Calculated properties

MnBr₂⁻(g) → MnBr(g) + Br⁻(g) | ωB97M-V//ωB97X-D3(BJ) (remark: not checked against measurements) | dissociation energy at 0 K: 2.41 eV
the gas-phase dissociation C2F3⁺ → CF2C⁺ + F, parent molecule: trifluorovinyl radical | ωB97M-V//ωB97X-D3(BJ) (remark: not checked against measurements; a ground state's spin is unsure) | dissociation energy at 0 K: 5.25 eV
gas-phase dissociation HfF4(AsH3)⁺ (in loosely held pieces) → HfF3(AsH3)⁺ + F | ωB97M-V//ωB97X-D3(BJ) (remark: not checked against measurements) | dissociation energy at 0 K: 3.47 eV
the gas-phase dissociation AlMe2(SiCl3)⁻ → AlMe2⁻ + SiCl3 | ωB97M-V//ωB97X-D3(BJ) (remark: not checked against measurements) | dissociation energy at 0 K: 3.37 eV
gas-phase reaction GeF₂Br₂⁻ → GeF₂Br⁻ + Br | ωB97M-V//ωB97X-D3(BJ) (remark: not checked against measurements) | dissociation energy at 0 K: 1.46 eV
gas-phase dissociation ZrCl4(py)⁻ → ZrCl3(py) + Cl⁻, py: pyridine | ωB97M-V//ωB97X-D3(BJ) (remark: not checked against measurements) | dissociation energy at 0 K: 2.50 eV
the gas-phase dissociation Mo(NMe2)⁻ → Mo⁻ + NMe2 | ωB97M-V//ωB97X-D3(BJ) (remark: not checked against measurements) | dissociation energy at 0 K: 2.22 eV
TaO(NH₂)₂⁻(g) → Ta(NH₂)₂(g) + O⁻(g) | ωB97M-V//ωB97X-D3(BJ) (remark: not checked against measurements) | dissociation energy at 0 K: 7.39 eV
the gas-phase dissociation SiFCl2I⁻ → SiCl2I + F⁻ | ωB97M-V//ωB97X-D3(BJ) (remark: not checked against measurements) | dissociation energy at 0 K: 4.23 eV
gas-phase dissociation BCl(OH)⁻ (in loosely held pieces) → BCl + OH⁻ | ωB97M-V//ωB97X-D3(BJ) (remark: not checked against measurements) | dissociation energy at 0 K: 4.90 eV
H₂O neutral loss (HfCl₄(OH₂)⁻ → HfCl₄⁻, gas phase) | ωB97M-V//ωB97X-D3(BJ) (remark: not checked against measurements) | dissociation energy at 0 K: 0.43 eV
reaction CFBrI⁺(g) → CFI⁺(g) + Br(g) | ωB97M-V//ωB97X-D3(BJ) (remark: not checked against measurements) | dissociation energy at 0 K: 3.52 eV
gas-phase fragmentation of precursor ion WO(NH₂)⁺ to product ion WO⁺ and neutral NH₂ | ωB97M-V//ωB97X-D3(BJ) (remark: not checked against measurements; a ground state's spin is unsure) | dissociation energy at 0 K: 4.21 eV
gas-phase dissociation SiH2(iPr)⁺ → SiH(iPr) + H⁺ | ωB97M-V//ωB97X-D3(BJ) (remark: not checked against measurements) | dissociation energy at 0 K: 9.36 eV
gas-phase dissociation MoOCl(NEtMe)⁻ → MoCl(NEtMe)⁻ + O | ωB97M-V//ωB97X-D3(BJ) (remark: not checked against measurements; a ground state's spin is unsure) | dissociation energy at 0 K: 6.80 eV
splitting of a free, rearranged Ti(O)H₂⁺ ion into neutral Ti(O)H and a singly charged hydrogen cation | ωB97M-V//ωB97X-D3(BJ) (remark: not checked against measurements; unsure, as CCSD(T) disagrees) | dissociation energy at 0 K: 9.02 eV
the gas-phase dissociation Pt(CO)3(PH3)⁺ → Pt(CO)3 + PH3⁺ | ωB97M-V//ωB97X-D3(BJ) (remark: not checked against measurements) | dissociation energy at 0 K: 2.81 eV
the gas-phase dissociation Si(CF3)F⁺ → SiF⁺ + CF3 | ωB97M-V//ωB97X-D3(BJ) (remark: not checked against measurements) | dissociation energy at 0 K: 0.59 eV
gas-phase dissociation Ru(CO)3(py)⁺ → Ru(CO)2(py)⁺ + CO, py: pyridine | ωB97M-V//ωB97X-D3(BJ) (remark: not checked against measurements; far from the other functionals) | dissociation energy at 0 K: 1.44 eV
gas-phase dissociation CF3CF=CH2⁻ → CF3CFCH + H⁻, parent molecule: 2,3,3,3-tetrafluoropropene | ωB97M-V//ωB97X-D3(BJ) (remark: not checked against measurements; the ion is at best metastable) | dissociation energy at 0 K: 3.78 eV
the gas-phase dissociation Ti(C5Me5)(OMe)3⁻ → Ti(OMe)3⁻ + C5Me5 | ωB97M-V//ωB97X-D3(BJ) (remark: not checked against measurements) | dissociation energy at 0 K: 3.36 eV
the gas-phase dissociation Ge2H4⁻ → GeH2⁻ + GeH2, parent molecule: digermene | ωB97M-V//ωB97X-D3(BJ) (remark: not checked against measurements) | dissociation energy at 0 K: 2.12 eV
gas-phase dissociation Co(CO)2(NO)(NCMe)⁺ → Co(CO)2(NO)⁺ + MeCN, NCMe: acetonitrile | ωB97M-V//ωB97X-D3(BJ) (remark: not checked against measurements; spin-contaminated) | dissociation energy at 0 K: 1.74 eV
gas-phase dissociation VO(OMe)3⁻ → V(OMe)3⁻ + O | ωB97M-V//ωB97X-D3(BJ) (remark: not checked against measurements) | dissociation energy at 0 K: 6.62 eV